We ran r²SCAN on AlZnSr in Pnma, no. 62 and found that its photon-energy span of the hyperbolic band is 0.00 eV, its C* value in CIELAB colour space is 10, its L* is 83, its a* (+ red, − green) is -4, its b* value is 9 and its smallest eigenvalue of the plasma frequency tensor is 2.83 eV.
When Y2SbS in R-3m is calculated with r²SCAN, the photon-energy span of the hyperbolic band is 0.00 eV, the C* value in CIELAB colour space is 9, the L* is 59, the a* (+ red, − green) is 5, the b* value is -8 and the smallest eigenvalue of the plasma frequency tensor is 3.96 eV.
When Al6NiBa7Si7 in P-6m2, no. 187 is calculated with r²SCAN, the photon-energy span of the hyperbolic band is 0.02 eV, the C* value in CIELAB colour space is 2, the L* is 67, the a* (+ red, − green) is -1, the b* value is -2 and the smallest eigenvalue of the plasma frequency tensor is 1.37 eV.
When Rh4YB in P6/mmm, no. 191 is calculated with r²SCAN, the photon-energy span of the hyperbolic band is 0.00 eV, the C* value in CIELAB colour space is 3, the L* is 82, the a* (+ red, − green) is 2, the b* value is -2 and the smallest eigenvalue of the plasma frequency tensor is 3.89 eV.
When YGaAl in P-6m2 is calculated with r²SCAN, the photon-energy span of the hyperbolic band is 0.00 eV, the C* value in CIELAB colour space is 4, the L* is 73, the a* (+ red, − green) is -3, the b* value is 2 and the smallest eigenvalue of the plasma frequency tensor is 4.17 eV.
We ran r²SCAN on Nb3GeC in Cmcm and found that its photon-energy span of the hyperbolic band is 0.00 eV, its C* value in CIELAB colour space is 4, its L* is 78, its a* (+ red, − green) is 1, its b* value is 4 and its smallest eigenvalue of the plasma frequency tensor is 2.79 eV.
We ran r²SCAN on C40 VSi2 in P6222 and found that its photon-energy span of the hyperbolic band is 0.00 eV, its C* value in CIELAB colour space is 5, its L* is 76, its a* (+ red, − green) is 0.00, its b* value is 5 and its smallest eigenvalue of the plasma frequency tensor is 2.38 eV.
When Pt6IrMg in Fm-3m, no. 225 is calculated with r²SCAN, the photon-energy span of the hyperbolic band is 0.00 eV, the C* value in CIELAB colour space is 5, the L* is 89, the a* (+ red, − green) is 1, the b* value is 5 and the smallest eigenvalue of the plasma frequency tensor is 6.88 eV.
We ran r²SCAN on Al2Pt2Y in P4/nmm, no. 129 and found that its photon-energy span of the hyperbolic band is 0.00 eV, its C* value in CIELAB colour space is 15, its L* is 81, its a* (+ red, − green) is -2, its b* value is 15 and its smallest eigenvalue of the plasma frequency tensor is 2.68 eV.
When Y2LiSi2 in P4/mbm, no. 127 is calculated with r²SCAN, the photon-energy span of the hyperbolic band is 0.00 eV, the L* is 72 and the smallest eigenvalue of the plasma frequency tensor is 2.49 eV.
We ran r²SCAN on Ni12Li2P7 in P-6, no. 174 and found that its photon-energy span of the hyperbolic band is 0.00 eV, its C* value in CIELAB colour space is 8, its L* is 78, its a* (+ red, − green) is -3, its b* value is 8 and its smallest eigenvalue of the plasma frequency tensor is 2.31 eV.
We ran r²SCAN on AuLi2Na2 in P4/nmm, no. 129 and found that its photon-energy span of the hyperbolic band is 0.00 eV, its C* value in CIELAB colour space is 5, its L* is 94, its a* (+ red, − green) is -1, its b* value is 5 and its smallest eigenvalue of the plasma frequency tensor is 5.43 eV.
We ran r²SCAN on SrBiAs in P21/m and found that its photon-energy span of the hyperbolic band is 1.46 eV, its C* value in CIELAB colour space is 16, its L* is 81, its a* (+ red, − green) is -2, its b* value is 15 and its smallest eigenvalue of the plasma frequency tensor is 1.08 eV.
We ran r²SCAN on Pd2Bi2Te5 in P-3m1, no. 164 and found that its photon-energy span of the hyperbolic band is 0.00 eV, its C* value in CIELAB colour space is 1, its L* is 91, its a* (+ red, − green) is 0.00, its b* value is 1 and its smallest eigenvalue of the plasma frequency tensor is 4.76 eV.
When SnSb2Te in R3m, no. 160 is calculated with r²SCAN, the photon-energy span of the hyperbolic band is 0.00 eV, the C* value in CIELAB colour space is 4, the L* is 80, the a* (+ red, − green) is 2, the b* value is -4 and the α_sol (flat surface) is 44 %.
We ran r²SCAN on Th3C2As in P-3m1, no. 164 and found that its photon-energy span of the hyperbolic band is 0.38 eV, its C* value in CIELAB colour space is 2, its L* is 65, its a* (+ red, − green) is 2, its b* value is 2 and its smallest eigenvalue of the plasma frequency tensor is 1.40 eV.
When CaSbBr in P4/nmm, no. 129 is calculated with r²SCAN+rVV10, the photon-energy span of the hyperbolic band is 2.15 eV, the C* value in CIELAB colour space is 29, the L* is 79, the a* (+ red, − green) is 1, the b* value is 29 and the smallest eigenvalue of the plasma frequency tensor is 0.21 eV.
When Th2KSe6 in Immm, no. 71 is calculated with r²SCAN+rVV10, the photon-energy span of the hyperbolic band is 1.62 eV, the C* value in CIELAB colour space is 10, the L* is 61, the a* (+ red, − green) is 4, the b* value is 9 and the smallest eigenvalue of the plasma frequency tensor is 0.16 eV.
We ran r²SCAN on HgPd2Ca2 in Immm, no. 71 and found that its photon-energy span of the hyperbolic band is 0.00 eV, its C* value in CIELAB colour space is 10, its L* is 77, its a* (+ red, − green) is -1, its b* value is 10 and its smallest eigenvalue of the plasma frequency tensor is 4.50 eV.
We ran r²SCAN on ZnLi2Ge3 in P3m1, no. 156 and found that its photon-energy span of the hyperbolic band is 0.14 eV, its C* value in CIELAB colour space is 3, its L* is 77, its a* (+ red, − green) is -3, its b* value is 0.00 and its smallest eigenvalue of the plasma frequency tensor is 1.98 eV.
We ran r²SCAN on WI2F6 in C2/m, no. 12 and found that its photon-energy span of the hyperbolic band is 1.68 eV, its C* value in CIELAB colour space is 29, its L* is 36, its a* (+ red, − green) is 29, its b* value is -5 and its α_sol (flat surface) is 74 %.
When RhMg2Sr2 in P2_1/m, no. 11 is calculated with r²SCAN, the photon-energy span of the hyperbolic band is 0.00 eV, the C* value in CIELAB colour space is 5, the L* is 80, the a* (+ red, − green) is -2, the b* value is 4 and the smallest eigenvalue of the plasma frequency tensor is 2.60 eV.
When rock-salt YTe is calculated with r²SCAN+rVV10, the photon-energy span of the hyperbolic band is 0.00 eV, the C* value in CIELAB colour space is 43, the L* is 60, the a* (+ red, − green) is 17, the b* value is 40 and the smallest eigenvalue of the plasma frequency tensor is 5.89 eV.
We ran r²SCAN on Li9Hg in R-3m and found that its photon-energy span of the hyperbolic band is 0.00 eV, its C* value in CIELAB colour space is 2, its L* is 97, its a* (+ red, − green) is -1, its b* value is 2 and its smallest eigenvalue of the plasma frequency tensor is 4.87 eV.
When NbHfB3 in Cmcm, no. 63 is calculated with r²SCAN+rVV10, the photon-energy span of the hyperbolic band is 0.00 eV, the C* value in CIELAB colour space is 3, the L* is 77, the a* (+ red, − green) is -1, the b* value is 3 and the smallest eigenvalue of the plasma frequency tensor is 3.90 eV.
When Be4ScB in P6/mmm, no. 191 is calculated with r²SCAN, the photon-energy span of the hyperbolic band is 0.00 eV, the C* value in CIELAB colour space is 4, the L* is 80, the a* (+ red, − green) is -2, the b* value is 3 and the smallest eigenvalue of the plasma frequency tensor is 2.96 eV.
We ran r²SCAN on ThCTe in C2/m, no. 12 and found that its photon-energy span of the hyperbolic band is 0.34 eV, its C* value in CIELAB colour space is 13, its L* is 56, its a* (+ red, − green) is 3, its b* value is -13 and its smallest eigenvalue of the plasma frequency tensor is 1.20 eV.
When Mo2HfB3 in Cmcm, no. 63 is calculated with r²SCAN, the photon-energy span of the hyperbolic band is 0.00 eV, the C* value in CIELAB colour space is 6, the L* is 78, the a* (+ red, − green) is 1, the b* value is 6 and the smallest eigenvalue of the plasma frequency tensor is 3.63 eV.
When Bi3CuPt3Mg2 in P3m1, no. 156 is calculated with r²SCAN+rVV10, the photon-energy span of the hyperbolic band is 0.00 eV, the C* value in CIELAB colour space is 8, the L* is 68, the a* (+ red, − green) is 7, the b* value is -4 and the smallest eigenvalue of the plasma frequency tensor is 4.16 eV.
When AlBaSi3 in I4mm, no. 107 is calculated with r²SCAN, the photon-energy span of the hyperbolic band is 1.00 eV, the C* value in CIELAB colour space is 6, the L* is 77, the a* (+ red, − green) is 1, the b* value is -6 and the smallest eigenvalue of the plasma frequency tensor is 1.48 eV.
We ran r²SCAN+rVV10 on AuNbTi2 in P4_2/mmc, no. 131 and found that its photon-energy span of the hyperbolic band is 0.00 eV, its C* value in CIELAB colour space is 6, its L* is 84, its a* (+ red, − green) is 0.00, its b* value is 6 and its smallest eigenvalue of the plasma frequency tensor is 2.71 eV.
When CaNiZnSi in Cmcm is calculated with r²SCAN, the photon-energy span of the hyperbolic band is 0.00 eV, the C* value in CIELAB colour space is 13, the L* is 82, the a* (+ red, − green) is -1, the b* value is 13 and the smallest eigenvalue of the plasma frequency tensor is 5.04 eV.